- the gas-phase ligand exchange CuI + Si2H6 → CuH + SiH3SiH2I: collision-limit rate theory on ωB97M-V//ωB97X-D3(BJ) (remark: not checked against measurements; no saddle was found, and the real rate may be far lower) log10 of an upper bound on the rate constant in cm³ molecule⁻¹ s⁻¹ (100 °C, high-pressure limit) -21.0, log10 of an upper bound on the rate constant in cm³ molecule⁻¹ s⁻¹ (200 °C, high-pressure limit) -18.5, log10 of an upper bound on the rate constant in cm³ molecule⁻¹ s⁻¹ (300 °C, high-pressure limit) -16.8, log10 of an upper bound on the rate constant in cm³ molecule⁻¹ s⁻¹ (400 °C, high-pressure limit) -15.7
- gas-phase reaction SiH(NMe2)3 + HF → SiF(NMe2)3 + H2: CCSD(T)//PBE0-D3(BJ) reaction enthalpy at 298 K -154.1 kJ/mol
- Pca2_1 HfO2 (100) slab in vacuum (6 cation layers), polar axis c, with 1 × (O replaced by 2 Cl) on each face per 25 Å² cell: r2SCAN+rVV10 (remark: the same calculation in HSE06 missed its lab check; the k-mesh can miss a band edge) ionisation energy (from the bulk band edge, mean of both faces) 8.63 eV
- free-standing wurtzite (P6_3mc) GaN(10-10) slab with 6 cation layers, 2×1 cell, with 5 H2O taken up on each face per 33 Å² cell: r2SCAN+rVV10 (remark: not checked against measurements) mean bond length of N bound to 4 cations (at the surface) 1.94 Å, mean Bader charge of N bound to 4 cations (at the surface) -1.62 e, mean bond length of NH bound to 3 cations (at the surface) 1.94 Å, mean Bader charge of NH bound to 3 cations (at the surface) -1.03 e, mean Bader charge of NH3 bound to no cations (at the surface) 0.05 e, mean bond length of O bound to 3 cations (at the surface) 1.90 Å